Calculations on Ca3InSb3 in #8 with BEEF-vdW yield a calculated band-gap energy of 0.0 eV.